First-principles data

La10O10TeSe4 [P-3m1]; r2SCAN meta-GGA; volume 21.2 Å³ per atom
Li2ZnSnSe4 [I-4]; derived from HSE06, and from the study of doping limits (r2SCAN+rVV10, against HSE06's band edges); span between the two doping limits 1.24 eV
(11-20)-oriented CuNiF6 surface [R-3]; r2SCAN+U+rVV10; surface energy 0.92 J/m²
(001)-oriented Ra4Nb6O13 surface [P4]; r2SCAN meta-GGA; surface energy 0.58 J/m²
Mg3NiTi4O12 [R-3]; r2SCAN meta-GGA; volume 10.2 Å³ per atom
K8Sr8PbSn7HCl38F [P1]; r2SCAN+rVV10; formation energy -2.13 eV per atom
ZnGaIO6 [P312]; r2SCAN+rVV10; shear modulus 110 GPa; Young's modulus 282 GPa
W7Sb16O48Te [P1]; r2SCANh; calculated band gap 2.48 eV